hcp Ni(101̄1), 3.7 Å film / r2SCAN meta-GGA (remark: doubtful: it includes the strain energy of another functional's geometry) / E_surf 2.21 J m-2 [experiment: Ni (Fm-3m): mean surface energy 2.28 J/m² (crystal-vapor)]
IrAl₂(001) [Cmcm, orthorhombic], 12.4 Å film / GGA-PBEsol / E_surf 1.93 J m-2
U2Fe2Sn [P4/mbm], (100) surface, 7.2 Å film / DFT-LDA (remark: doubtful: it includes the strain energy of another functional's geometry) / E_surf 1.91 J m-2
WIr₂Al(110) [P4/mmm, tetragonal], 6.0 Å film / SCAN+rVV10 (remark: doubtful: it includes the strain energy of another functional's geometry) / E_surf 3.55 J m-2
TlHfS₂Cl(100) [P2₁/m, monoclinic], 16.0 Å film / MACE-MPA-0 (machine-learned potential) / E_surf 0.13 J m-2
PdSbF₆(001) [Fm3̄m, cubic], 8.3 Å film / PET-MAD-S 1.6 (machine-learned potential) / E_surf 0.11 J m-2
MgSbSe₂I(010) [C2/m, monoclinic], 4.0 Å film / r2SCAN meta-GGA / E_surf 0.22 J m-2
Ag2V3S6Te [P-62m], (10-10) surface, 4.7 Å film / SG4 (remark: doubtful: it includes the strain energy of another functional's geometry) / E_surf 1.12 J m-2
ordered CoSn₀.₅Ge₀.₅(001) [P2₁/c, monoclinic], 10.7 Å film / HISS (remark: doubtful: it includes the strain energy of another functional's geometry) / E_surf -0.22 J m-2
ScPd5Zn4 [P4/mmm], (110) surface, 9.0 Å film / HISS (remark: doubtful: it includes the strain energy of another functional's geometry) / E_surf 1.15 J m-2
RuPtNi₂Al₂(110) [P4mm, tetragonal], 9.9 Å film / PET-OMat-S (machine-learned potential) / E_surf 1.81 J m-2
CsICl6 [R-3m], (11-20) surface, 20.0 Å film / r2SCAN meta-GGA / E_surf 0.04 J m-2
ordered In₀.₂₅Ga₀.₅Al₀.₂₅P(112̄0) [P3m1, trigonal], 3.9 Å film / BLYP+D3(BJ) (remark: doubtful: it includes the strain energy of another functional's geometry) / E_surf 0.92 J m-2
NiAuSn6 [R-3], (10-10) surface, 3.7 Å film / r2SCAN meta-GGA / E_surf 0.48 J m-2
Cu2Al [P-3m1], (10-10) surface, 3.6 Å film / HISS (remark: doubtful: it includes the strain energy of another functional's geometry) / E_surf 1.63 J m-2
GaAl4P2As3 [I-4m2], (100) surface, 4.0 Å film / GAM (remark: doubtful: it includes the strain energy of another functional's geometry) / E_surf 0.49 J m-2
HgS(100) [P4₂/mnm, tetragonal], 14.3 Å film / HSE06 hybrid DFT (remark: doubtful: it includes the strain energy of another functional's geometry) / E_surf 0.12 J m-2
SrLaAgIn(110) [F4̄3m, cubic], 5.5 Å film / r2SCAN meta-GGA / E_surf 0.61 J m-2
ordered Mg₀.₄Cd₀.₄Hg₀.₂S(010) [Cm, monoclinic], 6.1 Å film / r2SCAN meta-GGA / E_surf 0.53 J m-2
Cr₂Rh₃(001) [I4/mmm, tetragonal], 9.1 Å film / HSE06 hybrid DFT (remark: doubtful: it includes the strain energy of another functional's geometry) / E_surf 1.95 J m-2
HgZn2S3 [P3m1], (11-20) surface, 7.8 Å film / DFT-LDA / E_surf 0.57 J m-2
Ba₂Sr₆Ca(100) [C2/m, monoclinic], 6.2 Å film / GGA-PBEsol / E_surf 0.46 J m-2
TlSe-type TlInTe₂(101), 8.1 Å film / DFT-LDA (remark: doubtful: it includes the strain energy of another functional's geometry) / E_surf 0.48 J m-2
Zr₈N₃O₂(110) [C2/m, monoclinic], 11.0 Å film / HSE06 hybrid DFT (remark: doubtful: it includes the strain energy of another functional's geometry) / E_surf 1.90 J m-2
La₃NOS₂(100) [C2/m, monoclinic], 7.8 Å film / vdW-DF (remark: doubtful: it includes the strain energy of another functional's geometry) / E_surf 1.38 J m-2
CrFe₃Ir₄(100) [I4/mmm, tetragonal], 3.7 Å film / r2SCAN+SOC (remark: doubtful: it includes the strain energy of another functional's geometry) / E_surf 2.86 J m-2
Pt4Pd3 [Immm], (010) surface, 5.9 Å film / EAM (force field) / E_surf 1.99 J m-2
TaNbCrFe(110) [P4mm, tetragonal], 8.6 Å film / r2SCAN meta-GGA / E_surf 2.54 J m-2
KScSe₂(112̄0) [R3m, rhombohedral], 9.8 Å film / mBEEF (remark: doubtful: it includes the strain energy of another functional's geometry) / E_surf 0.51 J m-2
Zr3RhPd2Al3 [P-62m], (10-10) surface, 12.4 Å film / r2SCAN+rVV10 (remark: doubtful: it includes the strain energy of another functional's geometry) / E_surf 2.23 J m-2
K2AgVS4 [Fddd], (010) surface, 6.4 Å film / r2SCAN meta-GGA / E_surf 0.22 J m-2
Hf₂NiZnN(100) [P4/nmm, tetragonal], 13.6 Å film / r2SCAN+rVV10 (remark: doubtful: it includes the strain energy of another functional's geometry) / E_surf 2.01 J m-2